Q: What does HSE06 give for C2H5O5P (space group P212121)?
A: The calculated smallest valence-to-conduction band separation at the same k-point is 7.29 eV and the calculated energy gap including spin-orbit interaction is 7.25 eV.

Task: estimate the r2SCAN+rVV10 result for Cs3PaPu3Se8 (space group R-3m, No. 166).
Answer: calculated smallest valence-to-conduction band separation at the same k-point 0.28 eV and calculated energy gap including spin-orbit interaction 0.23 eV

Q: What does HSE06 give for Mg2Ti3O8 (space group P63mc)?
A: The calculated smallest valence-to-conduction band separation at the same k-point is 4.51 eV and the calculated energy gap including spin-orbit interaction is 4.39 eV.

Q: What does HSE06 give for RbTlCaBr4 (space group I4mm)?
A: The calculated smallest valence-to-conduction band separation at the same k-point is 5.11 eV, the calculated energy gap including spin-orbit interaction is 4.57 eV and the calculated min. direct gap (incl. SOC) is 4.61 eV.

Q: What does HSE06 give for PbFe2O(BO3)2 (space group R32)?
A: The calculated smallest valence-to-conduction band separation at the same k-point is 4.10 eV and the calculated energy gap including spin-orbit interaction is 3.98 eV.

Task: estimate the HSE06 result for K3Cr3TiO8 (space group R-3m).
Answer: calculated smallest valence-to-conduction band separation at the same k-point 4.10 eV

Task: estimate the r2SCAN result for NaCu2O2 (space group Pnma, No. 62).
Answer: calculated smallest valence-to-conduction band separation at the same k-point 0.99 eV

Task: estimate the HSE06 result for Hg2CdSe3 (space group Cc, No. 9).
Answer: calculated smallest valence-to-conduction band separation at the same k-point 0.37 eV, calculated energy gap including spin-orbit interaction 0.25 eV and calculated min. direct gap (incl. SOC) 0.25 eV

Task: estimate the HSE06 result for ordered K0.5Na2.5Bi (space group P3m1, No. 156).
Answer: calculated smallest valence-to-conduction band separation at the same k-point 0.27 eV and calculated energy gap including spin-orbit interaction 0.00 eV

Q: What does HSE06 give for WO2F (space group Pc, No. 7)?
A: The calculated smallest valence-to-conduction band separation at the same k-point is 0.31 eV.

Q: What does HSE06 give for NaAgInF6 (space group P42nm)?
A: The calculated smallest valence-to-conduction band separation at the same k-point is 2.50 eV.

Task: estimate the HSE06 result for BaCuCrS3 (space group Cmcm, No. 63).
Answer: calculated smallest valence-to-conduction band separation at the same k-point 1.14 eV